Computed values

formula	system	theory	remark	E_VBM − E_vac for the upper half of the slab [eV]	conduction band minimum of the slab's upper half relative to vacuum [eV]
Br-covered InP(110) at a coverage of 10.9 Br atoms/nm², starting from the clean surface	simulation cell with a 1.47 nm² cross-section parallel to the surface	HSE06//r2SCAN+rVV10	a rebuilt layer, which a real surface needn't reach; r2SCAN+rVV10 missed its lab check on level shifts	-6.64	-4.96
rearranged amorphous SiO2 with free OH groups after adsorption of 0.7 HF/nm²	simulation cell with a 1.45 nm² cross-section parallel to the surface	r2SCAN+rVV10	a rebuilt layer, which a real surface needn't reach; one patch of a glass that a learned potential made	-8.51	-2.06
initially bare GaN(10-10), after replacing 2 N by 3 O at 6.1 places per nm²	simulation cell with a 0.99 nm² cross-section parallel to the surface	r2SCAN+rVV10	-	-8.20	-5.83
tetragonal SrTiO3(001) (SrO termination), clean at the outset, carrying 7.4 adsorbed HCl per nm²	simulation cell with a 1.21 nm² cross-section parallel to the surface	r2SCAN+rVV10	a rebuilt layer, which a real surface needn't reach	-6.60	-4.13